First-principles data

O6TlY3 [R-3, rhombohedral] / r2SCAN / hole mass (in the ab plane): 2.5 m_e / hole mass (along c): 6.8 m_e
Cs2Ge4O7 [P-3m1] / r2SCAN / hole mass (in the ab plane): 4.0 m_e / hole mass (along c): 35 m_e